[r²SCAN] Mo6S8Sn Chevrel phase: ΔHf = -0.75 eV atom⁻¹
[r²SCAN] GeWO4 (C2/m): ΔHf = -1.94 eV atom⁻¹